First-principles data

With DFT-r2SCAN, we obtain for a (V_N + 2F) defect near the interface of Al$_2$O$_3$ with the Al$_{0.25}$Ga$_{0.75}$N(0001) substrate (1.5 Å into the Al0.25Ga0.75N from interface 1, the Ga face, (0001), of Al0.25Ga0.75N against Al2O3) (remark: one site in one model; includes a wider rearrangement of the stack; not checked against measurements) a total energy gain from adding 2 free F atoms, charge state 0 throughout of 9.61 eV.